{"formula": "Li2BaSiS4", "sg": "I-42m", "xc": "DFT-r2SCAN", "volume per atom [Å³/atom]": 22.0}
{"formula": "Mg8Zn3Ga2", "sg": "Cmmm", "xc": "DFT-r2SCAN", "volume per atom [Å³/atom]": 20.7}
{"formula": "Zr3Zn4", "sg": "I4/mmm", "xc": "DFT-r2SCAN", "volume per atom [Å³/atom]": 17.8}
{"formula": "ZnCrIrO6", "sg": "P42nm", "xc": "DFT-r2SCAN", "volume per atom [Å³/atom]": 10.2}
{"formula": "CaLaNi4Ge4", "sg": "P4/mmm", "xc": "DFT-r2SCAN", "volume per atom [Å³/atom]": 16.9}
{"formula": "La2Si3O9", "sg": "C2/m", "xc": "DFT-r2SCAN", "volume per atom [Å³/atom]": 11.2}
{"formula": "Zr3Ga7", "sg": "C2/m", "xc": "DFT-r2SCAN", "volume per atom [Å³/atom]": 17.5}
{"formula": "Mg3Ag7Ga2", "sg": "I4/mmm", "xc": "DFT-r2SCAN", "volume per atom [Å³/atom]": 17.2}